{"formula": "MoHfB4", "sg": "No. 47", "xc": "MACE-MPA-0 (machine-learned potential)", "formation energy from the elements [eV/atom]": -0.7}
{"formula": "Zr2Pb2P3Cl3", "sg": "No. 187", "xc": "GGA-PBE", "formation energy from the elements [eV/atom]": -0.7}
{"formula": "TaWTiN3", "sg": "P-62m", "xc": "GGA-PBEsol", "formation energy from the elements [eV/atom]": -1.2}
{"formula": "Ag6STeCl2", "sg": "No. 5", "xc": "GGA-PBE", "formation energy from the elements [eV/atom]": -0.2}
{"formula": "cubic RuSrO3", "sg": "No. 221", "xc": "WC", "remark": "doubtful: it includes the strain energy of another functional's geometry", "formation energy from the elements [eV/atom]": -1.8}
{"formula": "GeZrN2", "sg": "P-6m2", "xc": "PET-OMAD-S (machine-learned potential)", "formation energy from the elements [eV/atom]": -0.5}
{"formula": "rock-salt NbC", "sg": "Fm-3m", "xc": "SevenNet-0 (machine-learned potential)", "formation energy from the elements [eV/atom]": -0.5, "experimental value": "formation enthalpy = -138.1 kJ/mol (cubic, 298 K)"}
{"formula": "Cd3SeTe2", "sg": "No. 71", "xc": "PET-OMat-S (machine-learned potential)", "formation energy from the elements [eV/atom]": -0.3}
{"formula": "Ni3IrTi4Si4", "sg": "No. 6", "xc": "GGA-PBEsol", "formation energy from the elements [eV/atom]": -0.9}
{"formula": "Sc4InB2N7", "sg": "Cm", "xc": "GGA-PBE", "formation energy from the elements [eV/atom]": -1.0}
{"formula": "NbGeO4", "sg": "No. 65", "xc": "LDA", "remark": "doubtful: it includes the strain energy of another functional's geometry", "formation energy from the elements [eV/atom]": -2.5}
{"formula": "Ni3Mn", "sg": "No. 47", "xc": "MACE-MPA-0 (machine-learned potential)", "formation energy from the elements [eV/atom]": -0.1}